DFT results

an Al0.875Ga0.125As0.6875P0.3125/AlAs1−xPx (x = 0.875) heterostructure, coherently strained to (001)-oriented GaAs was studied in HSE06 + spin-orbit coupling, where its conduction band discontinuity ΔEc (positive if higher in AlAs0.125P0.875) equals -0.313 eV, its valence band discontinuity ΔEv (positive if higher in Al0.875Ga0.125As0.6875P0.3125) equals 0.256 eV, its calculated Eg(Al0.875Ga0.125As0.6875P0.3125) equals 1.92 eV and its calculated Eg(AlAs0.125P0.875) equals 1.86 eV. an In0.5625Al0.0625Ga0.375As/InP heterostructure, coherently strained to (110)-oriented InP was studied in HSE06 + spin-orbit coupling, where its conduction band discontinuity ΔEc (positive if higher in InP) equals 0.257 eV, its valence band discontinuity ΔEv (positive if higher in In0.5625Al0.0625Ga0.375As) equals 0.429 eV, its calculated Eg(In0.5625Al0.0625Ga0.375As) equals 0.698 eV and its calculated Eg(InP) equals 1.38 eV. an AlxGa1−xN (x = 0.4375)/AlxGa1−xN (x = 0.0625) heterostructure, coherently strained to (0001)-oriented GaN was studied in HSE06 + spin-orbit coupling, where its conduction band discontinuity ΔEc (positive if higher in Al0.0625Ga0.9375N) equals -0.422 eV, its calculated Eg(Al0.4375Ga0.5625N) equals 4.00 eV and its calculated Eg(Al0.0625Ga0.9375N) equals 3.35 eV. Within HSE06 + spin-orbit coupling, an AlxGa1−xN (x = 0.6875)/InxAl1−xN (x = 0.125) heterostructure, coherently strained to (0001)-oriented AlN is found to have a conduction band discontinuity ΔEc (positive if higher in In0.125Al0.875N) of -0.290 eV, a calculated Eg(Al0.6875Ga0.3125N) of 4.80 eV and a calculated Eg(In0.125Al0.875N) of 4.46 eV. Within a dielectric-dependent hybrid + spin-orbit coupling, a BaZrxTi1−xO3 (x = 0.5)/PbHfO3 heterostructure, coherently strained to (001)-oriented BaZrO3 (remark: this method failed a lab check: barrier for electrons) is found to have a conduction band discontinuity ΔEc (positive if higher in PbHfO3) of -0.311 eV. GaAs/In0.375Al0.625As0.1875P0.8125 on GaAs(110) was studied in HSE06 + spin-orbit coupling, where its conduction band discontinuity ΔEc (positive if higher in In0.375Al0.625As0.1875P0.8125) equals 0.107 eV, its valence band discontinuity ΔEv (positive if higher in GaAs) equals 0.672 eV, its calculated Eg(GaAs) equals 1.30 eV and its calculated Eg(In0.375Al0.625As0.1875P0.8125) equals 2.08 eV. Within HSE06 + spin-orbit coupling, a GaSb/In0.125Ga0.875As0.3125Sb0.6875 heterostructure, coherently strained to (001)-oriented GaSb is found to have a conduction band discontinuity ΔEc (positive if higher in In0.125Ga0.875As0.3125Sb0.6875) of -0.351 eV, a valence band discontinuity ΔEv (positive if higher in GaSb) of 0.0632 eV, a calculated Eg(GaSb) of 0.589 eV and a calculated Eg(In0.125Ga0.875As0.3125Sb0.6875) of 0.302 eV. Within HSE06 + spin-orbit coupling, an InAs/InxGa1−xAs (x = 0.125) heterostructure, coherently strained to (001)-oriented InP is found to have a conduction band discontinuity ΔEc (positive if higher in In0.125Ga0.875As) of 0.288 eV, a valence band discontinuity ΔEv (positive if higher in InAs) of 0.00973 eV, a calculated Eg(InAs) of 0.319 eV and a calculated Eg(In0.125Ga0.875As) of 0.616 eV. Within HSE06 + spin-orbit coupling, a Ge/Si0.40625Ge0.53125Sn0.0625 heterostructure, coherently strained to (001)-oriented Ge is found to have a conduction band discontinuity ΔEc (positive if higher in Si0.40625Ge0.53125Sn0.0625) of -0.132 eV, a valence band discontinuity ΔEv (positive if higher in Ge) of 0.193 eV, a calculated Eg(Ge) of 0.716 eV and a calculated Eg(Si0.40625Ge0.53125Sn0.0625) of 0.776 eV. Within HSE06 + spin-orbit coupling, Al0.9375Ga0.0625As/GaAs0.875P0.125 on GaAs(001) is found to have a conduction band discontinuity ΔEc (positive if higher in GaAs0.875P0.125) of -0.0533 eV, a valence band discontinuity ΔEv (positive if higher in Al0.9375Ga0.0625As) of -0.514 eV, a calculated Eg(Al0.9375Ga0.0625As) of 1.97 eV and a calculated Eg(GaAs0.875P0.125) of 1.40 eV. an InAs1−xSbx (x = 0.375)/InAs1−xSbx (x = 0.0625) heterostructure, coherently strained to (001)-oriented GaSb was studied in HSE06 + spin-orbit coupling (remark: a layer has next to no gap), where its conduction band discontinuity ΔEc (positive if higher in InAs0.9375Sb0.0625) equals -0.162 eV, its valence band discontinuity ΔEv (positive if higher in InAs0.625Sb0.375) equals 0.349 eV, its calculated Eg(InAs0.625Sb0.375) equals 0.0221 eV and its calculated Eg(InAs0.9375Sb0.0625) equals 0.208 eV. a MgS/MgS1−xTex (x = 0.125) heterostructure, coherently strained to (001)-oriented MgS was studied in HSE06 + spin-orbit coupling, where its conduction band discontinuity ΔEc (positive if higher in MgS0.875Te0.125) equals -0.0732 eV, its valence band discontinuity ΔEv (positive if higher in MgS) equals -1.07 eV, its calculated Eg(MgS) equals 4.54 eV and its calculated Eg(MgS0.875Te0.125) equals 3.40 eV.